First-principles data

LISe [Fd-3m, cubic] was studied in r2SCAN+rVV10, where its shear modulus equals 34 GPa and its Young's modulus equals 83 GPa.

Within vdW-DF-cx, YGaC [Cmcm, orthorhombic] is found to have a mass density of 6.01 g cm⁻³, a decomposition energy ΔEd (compound minus competing phases) of 102 meV/atom and a N(EF) of 0.15 per eV per atom.

Within r2SCAN+U, La2NpO4S [R-3m, rhombohedral] is found to have a mass density of 7.31 g cm⁻³ and a decomposition energy ΔEd (compound minus competing phases) of 27 meV/atom.

Within r2SCAN, Cs2GeO3 [C2/m] is found to have a high-frequency dielectric constant ε∞ (r2SCAN) of 2.83.

Within r2SCAN, C29H4 [P-1] is found to have a cell volume per atom of 8.7 Å^3/atom.

Within HSE06, Ag2GaAlO4 [P-3m1, trigonal] is found to have a computed direct band gap of 3.79 eV and a computed electronic band gap Eg with SOC included of 2.41 eV.

Within Boltzmann equation in r2SCAN, Ni4Ta2O9 [P-3c1, trigonal] (temperature: 300) is found to have an average frequency-normalised phonon linewidth at 300 K (Boltzmann transport, r2SCAN) of 2.12 % and a wave-like tunneling fraction of the lattice thermal conductivity at 300 K from the Boltzmann transport equation with r2SCAN of 5.36 %.

NbTeS4 [P21/c, monoclinic] was studied in r2SCAN, where its lowest of the three principal plasma energies equals 0.21 eV, its plasma frequency anisotropy ωp,mid/ωp,max along the principal axes equals 0.70, its solar absorptance of a flat surface equals 59 %, its daylight transmittance at a film thickness of 10 nm equals 72 %, its negative of the ratio of the real to the imaginary part of the permittivity at 633 nm equals 0.00 and its power reflection coefficient at 633 nm equals 39 %.

KNa2PO4 [P-421c, tetragonal] was studied in r2SCAN, where its net magnetic moment μ equals 0.00 μB per atom.

BiMgSbO6 [P42nm, tetragonal] was studied in r2SCAN, where its formation energy equals -1.67 eV per atom.

Within r2SCAN, a (102) slab of LiVN2 [I-42d, tetragonal] (remark: may be polar) is found to have a surface energy per unit area of 1.85 J/m2.

Within r2SCAN, LiTi8C7O2 [P-3m1, trigonal] is found to have a mass density of 4.70 g cm⁻³, a decomposition energy ΔEd (compound minus competing phases) of 5 meV/atom, a crystal binding energy relative to isolated atoms of 6.86 eV per atom and a N(EF) of 0.21 per eV per atom.

Pt2CuSn2 [P-3m1, trigonal] was studied in r2SCAN+rVV10, from the Fermi surface, where its average plasma frequency equals 5.15 eV.

Within r2SCAN, ScZr3MoTc7 [P3m1] (spin-orbit: if heavy) is found to have an Allen-Dynes logarithmic average frequency ωln (r2SCAN, any SOC correction included) of 13.4 meV, a clean-limit London penetration depth (r2SCAN, with any spin-orbit correction) of 85 nm, a coherence length ξ of the defect-free superconductor of 8 nm, a r2SCAN Fermi-surface spread of the superconducting gap Δk, including any spin-orbit correction of 35 % and a λ × mean-squared phonon energy from r2SCAN (SOC correction included, if any) of 406 meV².

zeta-Ti4N3 was studied in r2SCAN, where its formation energy equals -1.75 eV per atom.

Sc3Pd7Au2 [Cmmm, orthorhombic] was studied in r2SCAN+rVV10, where its formation energy equals -0.90 eV per atom.